LAK on r2SCAN geometries predicts that an O atom (bonded to 3 In and 1 Zn; 3.87 Å from the defect) at an O vacancy holding one H (charge +1; as H on metal; the missing O was bonded to 2 In and 1 Ga; nearest metals Ga at 2.0 Å, In at 2.1 Å, In at 2.7 Å, Ga at 3.0 Å and Zn at 3.3 Å) in low-density amorphous InGaZnO4 (5.53 g/cm³) (remark: such values missed their lab check; a learned potential made the glass) has a quadrupole coupling C_Q of ¹⁷O of 2.02 MHz. DFT-r2SCAN gives an O atom (bonded to 2 In and 1 Zn; 3.27 Å from the defect) at an O vacancy holding two H (charge 0; as two H on metals; the missing O was bonded to 1 In, 1 Ga and 1 Zn; nearest metals Ga at 2.2 Å, Zn at 2.2 Å, In at 2.3 Å, Zn at 3.3 Å and Zn at 3.5 Å) in a-In–Ga–Zn–O with cation ratio In:Ga:Zn = 1:3:6 (remark: such values missed their lab check; a learned potential made the glass) a quadrupole coupling C_Q of ¹⁷O of 4.36 MHz and a field-gradient asymmetry η of 0.78.